First-principles data

According to r2SCAN+rVV10, the band of the Si-O stretch of OH bonded to La and Si (mixed with the Si-O stretch of OH bonded to Si; the lower in wavenumber of 2 such; one mode per cell) at the reacting site after the step La-O-H* + HfCl4 → La-O-HfCl3* + HCl (earlier: LaCp3 binds at O-H and loses Cp as CpH, then H2O replaces the grafted group's Cp with OH, releasing CpH (twice)) on (101)-oriented alpha-cristobalite SiO2 with 4.9 Q3 Si-OH surface sites per nm² (1.6 nm² cell) (remark: the product may have lower forms) has a mean bond distance of the stretching bonds of 1.644 Å, a Cartesian force constant of the bonded pair projected onto the bond axis of 23.9 eV/Å² and a participation of the named motion in the band of 48 %.